First-principles data

## B2 NiMn (Pm-3m, No. 221)
rSCAN results
net spin moment: 2.37 μB/atom